crystal	symmetry	theory	remark	result
Co2(SO4)3	R-3c	r²SCAN+U	-	magnitude of the S quadrupole coupling constant 2.33 MHz; highest nuclear quadrupole resonance frequency of sulfur 1.17 MHz
Pt$_{2}$AuZn$_{8}$	Immm, no. 71	DFT (r2SCAN)	metallic, and in good metals electrons carry most of the heat	ratio of bulk modulus to shear modulus 4.90; v$_{l}$ 3.71 km s⁻¹; shear sound velocity 1.49 km s⁻¹; average elastic wave velocity v$_{m}$ 1.68 km s⁻¹; Debye temperature 203 K; minimum phonon thermal conductivity 0.61 W/(m·K)
RhSbO4	P21/c	DFT (r2SCAN)	-	E_above_hull 5 meV atom⁻¹; crystal binding energy relative to isolated atoms 4.52 eV/atom; density 7.14 g cm⁻³; formation enthalpy with spin-orbit coupling -1.295 eV/atom
Mn$_{2}$GaN	C2/m, no. 12	DFT (r2SCAN)	-	nitrogen 2p occupation number per atom 4.3; occupied N 2p band centre relative to E$_{F}$ -5.86 eV